Computed values

formula; symmetry; system; theory; remark; result
WSeTe; -; free-standing 2D crystal, bilayer, 180° twist, Se on top of W; DFT-LDA; doubtful; electron affinity (EA) 3.44 eV
TaS2; -; free-standing 2D crystal, 2L, parallel, top-layer S over bottom-layer Ta; PBE+D3(BJ); -; WF 5.93 eV
trigonal ZrSnS2TeSe; P3m1, trigonal; 2/2 SL; PBE+D3(BJ); -; "density 5.380 g/cm³; average nearest-neighbor distance 2.660 Å; a 3.757 Å; cell length c 24.27 Å; mean separation ⟨d⟩ between selenium and its 3 closest neighbors 2.703 Å; mean separation ⟨d⟩ between tellurium and its 3 closest neighbors 2.909 Å"
orthorhombic MnNi6Co; Amm2, orthorhombic; -; DFT (PBEsol); -; mean atomic volume 10.6 Å³/atom
trigonal Cd4TeSSe2; P3m1, trigonal; 1/1 SL; Stillinger-Weber (force field); -; "Hill shear modulus 28.34 GPa; VRH Young's modulus 71.72 GPa; elastic constant C11 87.91 GPa; elastic constant C12 32.30 GPa; elastic constant C13 30.04 GPa; elastic constant C33 97.93 GPa"
PdNiSi2; Pmmn; -; DFT (PBEsol); -; "a 3.194 Å; unit-cell parameter b 3.283 Å; cell length c 9.699 Å; density 7.225 g/cm³; average nearest-neighbor distance 2.367 Å; mean separation ⟨d⟩ between nickel and its 10 closest neighbors 2.564 Å"
monoclinic PdBrCl; Cc, monoclinic; 1/1 SL; DFT-LDA; -; electron effective mass m* 0.62 m₀
monoclinic PdPtGeSi; Pm, monoclinic; 1/1 SL; DFT (PBE); -; N(E) within ~0.4 eV of EF 0.275 states/eV per atom
orthorhombic Cu2InSb; Pmn2_1, orthorhombic; -; SevenNet-0 (machine-learned potential); -; mean atomic volume 18.5 Å³/atom
trigonal Sn2Ge2S3Se4Te; P3m1, trigonal; 2/2 SL; r2SCAN+D3(BJ); -; N(E) within ~0.4 eV of EF 0.182 states/eV per atom
HfTe2; -; free-standing 2D crystal, 2L, parallel, top-layer Te over bottom-layer Hf; DFT (PBEsol); -; N(E) within ~0.2 eV of EF 0.275 states/eV per atom
TiNbC; P3m1; -; PET-OMat-S (machine-learned potential); -; bulk modulus B0 167 GPa